First-principles data

At the r2SCAN+U level, Ag2 Fe1 O8 Rb1 V2 (space group P-3) shows a B/G ratio of 2.72, a P-wave velocity VP of 5.30 km s⁻¹, a transverse elastic wave velocity vt of 2.63 km s⁻¹, a mean sound velocity vm of 2.95 km s⁻¹, a TD of 367 K and a κL,min of 1.0 W m⁻¹ K⁻¹. At the HSE06 level, F6 Fr1 V1 Zn1 (space group Imma) shows a calculated energy band gap of 3.71 eV.